Simulation summary

1. ordered Al0.5In0.5N [R3m], (11-20) surface, 4.9 Å slab: PBEsol average nearest-neighbour interatomic distance 1.895 Å, geometric slab thickness excluding atomic radii 3.631 Å, separation of the closest pair of atoms 1.810 Å
2. TiO2 [Pnma], (010) surface, 3.7 Å slab: LDA average nearest-neighbour interatomic distance 1.800 Å, geometric slab thickness excluding atomic radii 2.446 Å, separation of the closest pair of atoms 1.795 Å